Calculated properties

crystal; space group; system; theory; remark; result
chalcopyrite CuGaS₂; -; (110) facet, against: water; HSE06, as a correction to r2SCAN+rVV10; -; "HSE06 ionization potential 6.00 eV; depth of the HSE06 conduction band minimum below the vacuum level 3.80 eV"
calcium manganese fluoride (Ca₂MnF₆); #136; (110) facet; HSE06, as a correction to r2SCAN+U+rVV10; -; "HSE06 ionization potential 7.38 eV; hybrid-functional (HSE06) electron affinity at the most stable facet 1.98 eV"
holmium zirconium oxide (Ho₄Zr₃O₁₂); #2; (01-2) facet; HSE06, as a correction to r2SCAN+rVV10; 4f levels left out; "HSE06 ionization potential 7.43 eV; depth of the HSE06 conduction band minimum below the vacuum level 1.58 eV"
GdV3O9; P21/m; (021) surface; HSE06, as a correction to r2SCAN+rVV10; the crystal distorts in a learned potential; "HSE06 ionization potential 8.29 eV; hybrid-functional (HSE06) electron affinity at the most stable facet 6.29 eV"
holmium chromium oxide (Ho₃CrO₆); #148; (21-34) facet; HSE06, as a correction to r2SCAN+rVV10; 4f levels left out; "HSE06 ionization potential 5.42 eV; depth of the HSE06 conduction band minimum below the vacuum level 0.55 eV"
MgBeSi₂P₄; #82; (110) facet; HSE06, as a correction to r2SCAN+rVV10; from the mean of two faces 0.8 eV apart; "HSE06 ionization potential 5.95 eV; depth of the HSE06 conduction band minimum below the vacuum level 3.99 eV"
Ti₃GeO₈; #10; (102) facet, against: GaAs; HSE06, as a correction to r2SCAN; -; "HSE06 ionization potential 8.32 eV; depth of the HSE06 conduction band minimum below the vacuum level 5.12 eV"
cesium terbium sulfide (CsTbS₂); #194; (10-10) facet, against: GaAs; HSE06, as a correction to r2SCAN+rVV10; 4f levels left out; "HSE06 ionization potential 4.65 eV; depth of the HSE06 conduction band minimum below the vacuum level 1.59 eV"
Sc₄O₄Se₃; #38; (100) facet; HSE06, as a correction to r2SCAN+rVV10; "a learned potential puts a cut that couldn't be used 0.12 J/m² lower; the crystal distorts in a learned potential"; "HSE06 ionization potential 5.34 eV; depth of the HSE06 conduction band minimum below the vacuum level 3.97 eV"
chalcopyrite AgGaS₂; -; (110) facet; HSE06, as a correction to r2SCAN+rVV10; -; "HSE06 ionization potential 6.51 eV; hybrid-functional (HSE06) electron affinity at the most stable facet 4.15 eV"
CuAlTeSe; #9; (010) facet, atoms: as cut, against: CdTe; HSE06, as a correction to r2SCAN+rVV10; -; "HSE06 ionization potential 5.24 eV; depth of the HSE06 conduction band minimum below the vacuum level 3.03 eV"
silver niobium oxide (AgNbO₃); #12; (110) facet; HSE06, as a correction to r2SCAN+rVV10; -; "HSE06 ionization potential 7.71 eV; hybrid-functional (HSE06) electron affinity at the most stable facet 4.65 eV"
CdZr(AsO₄)₂; #12; (10-1) facet, against: Si; HSE06, as a correction to r2SCAN+rVV10; about 1.4 eV less on a face of like energy; "HSE06 ionization potential 8.52 eV; depth of the HSE06 conduction band minimum below the vacuum level 3.74 eV"
GeSiSe₃; #12; (201) facet; HSE06, as a correction to r2SCAN+rVV10; -; "HSE06 ionization potential 6.00 eV; depth of the HSE06 conduction band minimum below the vacuum level 4.54 eV"
Cd₂NiTeO₆; #14; (010) facet; HSE06, as a correction to r2SCAN+rVV10; -; "HSE06 ionization potential 8.20 eV; depth of the HSE06 conduction band minimum below the vacuum level 5.31 eV"
tetradymite Bi₂Te₂S; -; (0001) facet, against: InP; HSE06, as a correction to r2SCAN; -; "HSE06 ionization potential 5.60 eV; depth of the HSE06 conduction band minimum below the vacuum level 4.59 eV"